Calculated properties

compound; space group; case; functional; remark; result
reduced-density amorphous InGaZnO₄ (ρ = 5.53 g cm⁻³); -; O atom (neighbours Ga at 1.85 Å (which has 4 O), Zn at 1.87 Å (3 O), Zn at 1.97 Å (4 O)), quenched structure 3, no defects, broadening of 1 eV, energy axis shifted so the ZnO peak matches experiment; r2SCAN with a full core hole; "not checked against measurements; a learned potential made the glass"; "O K-edge XAS peak cross-section (1st of 3 peaks) 1.26 Mb; cross section at the 2nd of 3 maxima in the O K-edge NEXAFS 0.68 Mb; O K-edge NEXAFS cross section at the 3rd of 3 maxima 0.53 Mb"
low-cristobalite SiO₂ (101) facet terminated by single silanols at 4.9/nm²; -; "Zr atom (in C9H24N3Zr; bonded to 3 N, and to 2 O of the surface) of the adsorbed product of the step O-H* + Zr(NEtMe)4 → O-Zr(NEtMe)3* + HNEtMe, surface coverage 0.61 nm⁻²"; r2SCAN ΔSCF on r2SCAN+rVV10 geometries; "its lab check passed, but had no case like this; its calibration, in a metal, may not carry over; the product may have lower forms; less sure for a transition metal in a compound"; E_B(Zr 3d5/2) (adsorbate-free surface E_vac = 0, calibrated to one experimental line) 186.04 eV
CaGe; Cmcm; r2SCAN structure, axes c < a < b; DFT (r2SCAN); -; "ballistic-limit conductance per cross-sectional area, current crossing the (001) plane 0.320 ×10¹⁵ S/m²; ballistic-limit conductance per cross-sectional area, current crossing the (100) plane 0.228 ×10¹⁵ S/m²; ballistic-limit conductance per cross-sectional area, current crossing the (010) plane 0.161 ×10¹⁵ S/m²; ballistic-limit conductance per cross-sectional area, current crossing the (110) plane 0.229 ×10¹⁵ S/m²; ballistic-limit conductance per cross-sectional area, current crossing the (101) plane 0.291 ×10¹⁵ S/m²; ballistic-limit conductance per cross-sectional area, current crossing the (011) plane 0.305 ×10¹⁵ S/m²"
the gas-phase oxidative addition Pt(CH3)2(cod) + CH3OH → PtH(CH3O)(CH3)2(cod); -; cod: 1,5-cyclooctadiene; transition-state theory with Eckart tunneling on PW6B95-D3(BJ)//ωB97X-D3(BJ); "the same calculation in ωB97M-V missed its lab check on rates; part of the path wasn't followed, so the barrier may be higher; may be far slower at low pressure"; "log10 of the high-pressure-limit rate constant (cm³ molecule⁻¹ s⁻¹) at 100 °C -40.2; log10 of the high-pressure-limit rate constant (cm³ molecule⁻¹ s⁻¹) at 200 °C -34.7; log10 of the high-pressure-limit rate constant (cm³ molecule⁻¹ s⁻¹) at 300 °C -31.0; log10 of the high-pressure-limit rate constant (cm³ molecule⁻¹ s⁻¹) at 400 °C -28.5"
product complex for the gas-phase silylation reaction RhCl₃ + SiH₄ → Rh(SiH₃)Cl₂ + HCl; -; total electron spin 0; ωB97X-D3(BJ); -; sum of Hirshfeld charges on the atoms of the first reactant -0.13 e
SiH3(NMe2) adsorbed on bare Al(111); -; coverage 0.91 per nm², intact; vdW-DF2; the same calculation in r2SCAN+rVV10 missed its lab check; energy of adsorption, negative when adsorption is favorable -0.40 eV
fragmentation of gaseous ZrOI⁺ to ZrO⁺ and a neutral I atom; -; -; ωB97M-V//ωB97X-D3(BJ); not checked against measurements; energy of dissociation at 0 K 2.92 eV
monoclinic zirconium(IV) oxide; -; Cᵢ defect, at the chemical-potential limit giving the lowest formation energy, Δμ(C) = 0 eV (elemental reference); r2SCAN with HSE06 band edges; "a lower state may be missing; an unsure finite-size correction; not checked against measurements"; formation energy at the VBM for charge state +4 -5.93 eV
single Mn atom on free-standing graphene with a double vacancy in its 555-777 reconstruction; -; -; rev-vdW-DF2 on r2SCAN+rVV10 geometries; "the same calculation in r2SCAN+rVV10 missed its lab check; a lower path may be missing"; "energy at the penetration transition state, referenced to the free atom 1.04 eV; energy of the penetration transition state referenced to the adatom on the pristine sheet 1.24 eV"
amorphous HfO₂ with 6.7×10¹⁴ OH/cm²; -; "reaction O-H* + HfI4 → O-HfI3* + HI at a full inhibitor layer of acetylacetone (enol) (bound by Hacac + OH* → C5H7O2* + H2O; 3.3 per nm²), supercell area of 1.19 nm²"; rev-vdW-DF2//r2SCAN+rVV10; "not checked against measurements; a surface atom is drawn up, over an unknown barrier; one patch of a glass that a learned potential made"; "reaction energy with the products still adsorbed, referenced to the separated reactants 0.01 eV; ΔE, separated reactants → separated products 0.38 eV"
MgO(111) after surface hydroxylation, with 13.1 OH/nm² in bridging positions; -; "surface Mg atom (bonded to 5 O; 1.1 Å below the adsorbate-free surface's top heavy atom; one of 2 alike) beside intact adsorbed SiCl4, surface coverage 1.09 nm⁻²"; HSE06 ΔSCF on r2SCAN+rVV10 geometries; "its lab check passed, but had no case like this; a bond of the surface opens"; ΔBE(Mg 2p3/2) vs. the substrate peak 0.34 eV
[Zr(OH)(H₂O)₆]³⁺ dissolved in water; -; pentagonal bipyramid, 2S+1 = 1; B3LYP-D4/C-PCM with no outer waters; -; "O–H distance for the bond involving the most positive hydrogen atom 0.974 angstrom; zero point energy E_ZP 420.7 kJ/mol; Zr coordination number 7"
In-Ga-O in the amorphous phase (In:Ga at. ratio 1:1); -; O atom (bonded to 2 In and 1 Ga at 1.83 to 2.13 Å), melt-quench model no. 2, without defects; r2SCAN with semicore states; "such values missed their lab check; a learned potential made the glass"; electric quadrupole coupling constant C_Q of the O-17 nucleus 5.55 MHz
extra Au atom on the surface of free-standing puckered monolayer SnS; -; -; hybrid DFT (HSE06); not checked against measurements; binding energy of the free neutral atom to the sheet (positive if bound) 1.25 eV
the aqueous oxidation of the Ga-As bond of GaCl2(H2O)-AsH2 (a cluster model of GaAs) by Br2; -; 3 further explicit waters, etchant at 1 mol/L, multistep oxidation; r2SCAN-D4/SMD//B3LYP-D4; "this method missed its lab check; includes the metal's uptake of water; the metal may hold too few waters"; "Gibbs energy of the fourth transition state relative to the separated reactants (Ga-Br forms and As-Br breaks, 25 °C) -120.5 kJ/mol; Gibbs energy of the fourth intermediate relative to the separated reactants (with the bond whole and a new group other than water on the metal after the oxidant has split, 25 °C) -126.8 kJ/mol; Gibbs energy of the fifth intermediate relative to the separated reactants (with the bond whole and a new group other than water on the metal after the oxidant has split, 25 °C) -150.2 kJ/mol; Gibbs energy of the sixth transition state relative to the separated reactants (As-Br forms and H transfer, 25 °C) -123.6 kJ/mol; Gibbs energy of the sixth intermediate relative to the separated reactants (with the bond whole and a new group other than water on the metal after the oxidant has split, 25 °C) -153.9 kJ/mol; Gibbs energy of the seventh transition state relative to the separated reactants (Ga-As breaks, 25 °C) -131.9 kJ/mol"
gaseous CoF2Cl; -; name: chlorodifluorocobalt; ωB97M-V//ωB97X-D3(BJ); -; E(anion//anion) − E(anion//neutral) -0.40 eV
α-Al2O3; R-3c; Br migration by the interstitial mechanism, path: the lowest for long-range travel, charge -1; DFT (PBEsol); not checked against measurements; "migration barrier 1.29 eV; migration volume ΔV_m = ∂E_m/∂P -1.7 Å^3; dE_m/dε for in-plane biaxial strain, (001) plane (ε > 0 in tension) 62 meV/%; minimum strain derivative of the migration barrier over orientations, uniaxial stress along [100] (tensile strain positive) -4 meV/%; max. dE_m/dε over orientations (uniaxial stress ∥ [100], tensile ε > 0) 58 meV/%"
AlN(101̄0) with 1 ML NH₂ atop surface Al and 1 ML H atop surface N (one per site); -; "band of the Al-N stretch of NH2 bonded to Al (mixed with the motion of the slab's own bonds; the lower in wavenumber of 2 such; 2 modes per cell) at the reacting site before the step N-H* + Hf(NMe2)4 → N-Hf(NMe2)3* + HNMe2, simulation cell of 0.9 nm²"; r2SCAN+rVV10; -; "intensity-weighted band centre (harmonic) 715 cm-1; harmonic frequency of the deuterated isotopologue (D replacing H) 693 cm-1"
In-Zn-O in the amorphous phase (In:Zn at. ratio 1:3); -; "O atom (bonded to 1 In and 3 Zn; to 1 In and 4 Zn without the defect; 3.76 Å from the defect) at interstitial H (charge -1; as a hydroxyl; nearest metals Zn at 2.3 Å, Zn at 2.4 Å, In at 2.7 Å, Zn at 2.7 Å and Zn at 2.8 Å)"; HSE06 on r2SCAN geometries; "such values missed their lab check; a learned potential made the glass; it may ionize in a larger cell; metals trap two of the electrons, and in HSE06 such forms are almost never as stable as charge +1; the sign means little, as η is near 1"; electric quadrupole coupling constant C_Q of the O-17 nucleus -3.18 MHz
an extra Al atom in amorphous CaMgSi2O6; -; charge 0, mean over cells' lowest sites; DFT (r2SCAN); "a learned potential made the glass; charge or spin leaves the guest in some cells"; "Al Bader charge 2.58 e; total magnetic moment 1 Bohr magnetons"
ZrO₂:Li (6.25 cat%) in the monoclinic P21/c phase with compensating V_O on 4.69% of sites; -; unstressed, disorder represented by a single Zr₃₀Li₂O₆₁ quasirandom cell; DFT (r2SCAN); -; "mean static dielectric constant at fixed strain 19.1; smallest principal component of the clamped static dielectric tensor 16.6; median principal value of the static relative permittivity tensor, constant strain 20.0; greatest principal value of the static relative permittivity tensor at zero strain change 20.8"
gaseous IrCp(CO)(N2); -; name: carbonyl(cyclopentadienyl)(dinitrogen)iridium; ωB97M-V//ωB97X-D3(BJ); -; "proportion of C 2p character in the vertically ionised molecular orbital 45 %; proportion of Ir 5d character in the vertically ionised molecular orbital 36 %; proportion of N 2p character in the vertically ionised molecular orbital 9 %; proportion of O 2p character in the vertically ionised molecular orbital 6 %; r_rms of the orbital vacated on vertical ionisation 2.1 angstrom"
gaseous AuBr3; -; name: gold tribromide; r2SCAN-D4//ωB97X-D3(BJ); "not checked against measurements; an electronic state is unsure"; ionization energy without geometry relaxation 9.65 eV
an isolated pair of neutral Sc and Zr atoms; -; lowest electronic state found, positive if the Zr end is positive; scalar-relativistic r2SCAN; -; "permanent dipole moment (PDM) at R = 0.6 Å 2.37 D; permanent dipole moment (PDM) at R = 0.7 Å 2.51 D; permanent dipole moment (PDM) at R = 0.8 Å 2.28 D; permanent dipole moment (PDM) at R = 0.9 Å 1.15 D; permanent dipole moment (PDM) at R = 1 Å 0.23 D; permanent dipole moment (PDM) at R = 1.1 Å 0.43 D"
inward diffusion of H at the Ni-terminated δ-Ni2Si(100) surface; -; axes b < a < c, 1.9 H atoms/nm², from its most stable site up to 2.15 Å deep to that 2.15 to 4.3 Å deep; BEEF-vdW on rescaled rev-vdW-DF2 geometries; not checked against measurements; overall classical barrier height (ZPE excluded) 0.54 eV
amorphous oxide with a metal composition of In:Ga:Zn = 2:1:1; -; "O atom (bonded to 1 In, 1 Ga and 1 Zn; 2.61 Å from the defect) at an O vacancy holding two H (charge 0; as two H on metals; the missing O was bonded to 2 Ga and 1 Zn; nearest metals Ga at 1.9 Å, Zn at 1.9 Å, Ga at 2.2 Å, Ga at 2.8 Å and In at 3.6 Å)"; HSE06 on r2SCAN geometries; "such values missed their lab check; a learned potential made the glass; includes a lasting rearrangement of the glass"; electric quadrupole coupling constant C_Q of the O-17 nucleus 5.70 MHz
substitutional Pt at the Mo site 1.5 Å below the Si-terminated Mo₃Si(110) surface; -; Pt shifts off the site during geometry optimization; rev-vdW-DF2; -; "Pt z-coordinate relative to the top atoms of the clean slab (positive towards vacuum) -0.04 angstrom; off-center displacement of Pt 1.49 angstrom; distance between Pt and the closest Si atom 2.35 angstrom; distance between Pt and the closest Mo atom 2.70 angstrom; Bader charge of the platinum atom -1.15 e; max. host atom displacement 0.19 angstrom"
the gas-phase insertion PtCl2(CO)2 + SiF2 → Pt(SiClF2)Cl(CO)2; -; -; ωB97X-D3(BJ); -; "activation entropy ΔS‡ at 298 K and 1 bar for the singlet pathway from isolated reactants -159.5 J/(mol K); zero-point energy correction to the activation enthalpy from separated reactants (singlet pathway) 2.3 kJ/mol"
gaseous Cu(OMe); -; name: methoxocopper; B2GP-PLYP-D3(BJ)//ωB97X-D3(BJ); not checked against measurements; "ionization energy without geometry relaxation 8.65 eV; ionization energy (adiabatic) 8.45 eV; EA_vert 0.98 eV; adiabatic electron affinity (AEA) 1.02 eV; vertical detachment energy of the anion 1.14 eV"
OH* → H* + O* on Al-terminated Al₃Ti(110); -; -; RPBE//rev-vdW-DF2; not checked against measurements; reaction energy for separately adsorbed reactants and products -0.43 eV
Hf(NMe2)4 adsorbed on β-Si3N4(0001) with 6.0 NH2 and 6.0 NH per nm²; -; 0.67 intact molecules per nm²; r2SCAN+rVV10; -; "shortest H-bond distance r(H···N), surface-donated 2.31 angstrom; largest change in Hf–N bond distance upon adsorption 0.013 angstrom"
reaction Ru(C6H6)(chd)* → Ru(cyclo[CCHCHCHCHCH])(chd)* + H* on Ru(10-11); -; chd: 1,3-cyclohexadiene; rev-vdW-DF2; this method puts whole depositions too far uphill; reaction energy for separately adsorbed reactants and products -3.16 eV